Computed values

Within r2SCAN, an interstitial Li atom in α-Nb2C (No. 62) is found to have an interstitial lithium binding energy of -2.89 eV, a voltage on addition of one Li atom of -2.89 V, a volume occupied by a single inserted Li atom of 8.8 Å³ and a change in total magnetic moment of the cell on adding one Li atom of 0.00 μ_B.
Within r2SCAN+D4, BiZr4Te3 (No. 187) is found to have a total magnetic moment per atom of 0.00 μB per atom.
Within HSE06, SrCd3O4 (No. 65) is found to have a calculated Eg (direct) of 1.43 eV, a crystallographic density Dx of 7.29 g/cm^3 and an energy above the lowest-energy combination of other phases of 20 meV/atom.
The (100) surface plane of NaCl-type LaP was studied in r2SCAN (remark: on (100), next to La and P), where its dissociative adsorption barrier of gas-phase H2 (r2SCAN) equals 0.976 eV, its H2 dissociation barrier relative to the adsorbed molecule at the r2SCAN level equals 1.06 eV, its r2SCAN transition-state energy for H2 dissociation equals 0.98 eV and its r2SCAN dissociative adsorption energy of H2 (adjacent fragments) equals 0.95 eV.
K16Na16ZrO3(TeO3)15 (P3) was studied in r2SCAN, where its E_f equals -1.65 eV/atom.
Within r2SCAN, for its lowest face, PdCu7 (No. 225) is found to have a surface energy of 1.55 J/m² and a work function of 4.81 eV.
The (110) surface plane of CaCu9Si2 (No. 141) was studied in r2SCAN, where its WF equals 3.87 eV.
The (100) surface plane of VNi4Ge (No. 12) was studied in r2SCAN, where its energy of hydrogen adsorption with the regularized-restored SCAN (r²SCAN) functional equals -0.93 eV, its energy of sulfur adsorption with the regularized-restored SCAN (r²SCAN) functional equals -2.85 eV and its r²SCAN adsorption energy difference ΔE_H* − ΔE_S* equals 1.92 eV.
Within r2SCAN, τ-Ni21Sn2B6 is found to have a maximum local magnetic moment of 0.63 μ_B, a spontaneous magnetization of 0.06 T, a modulus of the electron spin polarization P(EF) of 15 % and an energy gain of the FM state over the most stable alternative spin configuration of 24 meV per magnetic atom.
Within r2SCAN, the (011) surface plane of RbAu3Ga2 (No. 62) is found to have a WF of 3.26 eV.
ZrMnGe (P-62m) was studied in r2SCAN, where its total magnetic moment per atom equals 0.96 μB per atom.
Within r2SCAN, LaNbN2 (No. 166) is found to have a total magnetic moment per atom of 0.00 μB per atom.
Within r2SCAN, the (041) surface of CaHgCd2 (Cmcm) is found to have a ΔE_ads of undissociated H2 at the r²SCAN level of -0.09 eV.
Sr12Lu23BiO48 (No. 8) was studied in r2SCAN, where its crystallographic density Dx equals 8.44 g/cm^3, its energy above the lowest-energy combination of other phases equals 39 meV/atom and its atomisation energy per atom equals 6.61 eV/atom.
ordered Ag2Te0.5Se2.5 (No. 87) was studied in r2SCAN+rVV10, where its calculated energy gap equals 0.00 eV.
Within HSEsol, MgSc16Ge7Se32 (No. 215) is found to have an E_f of -1.44 eV/atom.
Within RPBE, the (10-2) surface plane of Pd5Se4 (No. 14) is found to have a ΔE_CO* (RPBE) of -0.66 eV, a ΔE_COOH* (RPBE) of -0.15 eV and an E_ads(CO) − E_ads(COOH) (RPBE) of -0.51 eV.
Within r2SCAN, GdIr2B2 (No. 70) is found to have a total magnetic moment per atom of 1.47 μB per atom.
The (100) surface of MgZn2S3 (Cmc21) was studied in r2SCAN, where its ΔE_ads of undissociated H2 at the r²SCAN level equals -0.06 eV.
A neutral vacancy on the In sublattice in SrIn2As2 (No. 194) was studied in r2SCAN+rVV10, where its change in net spin moment caused by a single vacancy equals 0.00 μ_B.
Within derived from VASP (r2SCAN), and from the RPA on the lowest face (on RPBE's orbitals, with r2SCAN's relaxation), B2 LuAu (Pm-3m) is found to have a product of shear modulus and interatomic spacing divided by the surface energy in the random phase approximation of 8.36.
Be15InSi16As32 (No. 82) was studied in r2SCANh, where its calculated energy gap equals 0.00 eV.
The (10-1) surface of PdIrO4 (P2/m) was studied in r2SCAN (remark: on (10−1), next to O and Pd), where its r2SCAN dissociative adsorption energy of H2 (adjacent fragments) equals -1.84 eV.
Within r2SCAN, Sc4SbTe4 (C2/m) is found to have an E_f of -1.37 eV/atom.